With PBEsol, we obtain for orthorhombic TiZrGe in Ima2 (remark: without LO-TO splitting) a top optical phonon of 302 cm-1.

With PBEsol, we obtain for monoclinic Ag2NaInI4 in P2/m (remark: without LO-TO splitting) a top optical phonon of 124 cm-1.

With PBEsol, we obtain for trigonal TaV2SiC4 in P3m1 (-2% biaxial strain in the (10-10) plane) (remark: without LO-TO splitting) a top optical phonon of 766 cm-1.

Calculations on rhombohedral Rb2AuBr in R-3m (on the lattice of Rb2AuCl) with PBEsol (remark: without LO-TO splitting) yield a top optical phonon of 99 cm-1.

With HISS+SOC, we obtain for hexagonal SrLiAs in P-6m2 (remark: without LO-TO splitting) a top optical phonon of 406 cm-1.

With SevenNet-0 (machine-learned potential), we obtain for rhombohedral Nb2CuC in R-3m (remark: without LO-TO splitting) a top optical phonon of 549 cm-1.

Calculations on rhombohedral Sn2Cd2ZnTe5 in R3m with PBEsol (remark: without LO-TO splitting) yield a top optical phonon of 162 cm-1.

Calculations on Hf2NiSi2 in Immm (on the lattice of Hf2PdSi2) with PBEsol (remark: without LO-TO splitting) yield a top optical phonon of 354 cm-1.

With SG4, we obtain for cubic Y3InO in Pm-3m (remark: without LO-TO splitting) a top optical phonon of 403 cm-1.

Calculations on monoclinic TaNb3PN3 in Cm with PET-OMAD-S (machine-learned potential) (remark: without LO-TO splitting) yield a top optical phonon of 542 cm-1.

Calculations on monoclinic ordered MgSnP1.5As0.5 in C2 (+0.75% biaxial strain in the (001) plane) with HSE06 (remark: without LO-TO splitting) yield a top optical phonon of 356 cm-1.

Calculations on tetragonal Li2ScGaSe4 in I-4 with r2SCAN (remark: without LO-TO splitting) yield a top optical phonon of 329 cm-1.

With r2SCAN, we obtain for rocksaline MgMoN2 (+2% uniaxial strain along [0001], other dimensions held) (remark: without LO-TO splitting) a top optical phonon of 774 cm-1.

With PBEsol, we obtain for Rb2MnCl5Br in I4mm (remark: without LO-TO splitting) a top optical phonon of 340 cm-1.

With MACE-MPA-0+D3(BJ) (machine-learned potential), we obtain for tetragonal Cu3AgCl4 in I-42m (-0.8% biaxial strain in the (001) plane) (remark: without LO-TO splitting) a top optical phonon of 240 cm-1.

With HSE06, we obtain for trigonal La3As2P in P-3m1 (remark: without LO-TO splitting) a top optical phonon of 254 cm-1.